Calculated properties

| Formula | Case | Theory | Remark | Decadic logarithm of the reactive sticking coefficient at 300 °C in the absence of blocking by the layer |
|---|---|---|---|---|
| dissociation of adsorbed CH<sub>3</sub>CH(CH<sub>3</sub>)OH into CH<sub>3</sub>CH(CH<sub>2</sub>)OH* and H* on Ru(0001) bearing 1.3 hexafluoroacetylacetonate per nm² | 1.59 nm² cell, hfac: hexafluoroacetylacetonate | harmonic transition-state theory on rev-vdW-DF2 | this method missed its lab check on clean surfaces' barriers; any barrier to entering the layer is left out; may be too fast, as any rise to the separated fragments isn't counted | 0.0 |
| dissociation of adsorbed AlH<sub>3</sub>(N(CH<sub>3</sub>)<sub>3</sub>) into adsorbed AlH<sub>3</sub> and adsorbed N(CH<sub>3</sub>)<sub>3</sub> on Rh(111) with 9.9 F nm⁻² preadsorbed | slab cell with a surface area of 1.01 nm² | harmonic transition-state theory on rev-vdW-DF2 | this method missed its lab check on clean surfaces' barriers; any barrier to entering the layer is left out; may be too fast, as any rise to the separated fragments isn't counted | 0.0 |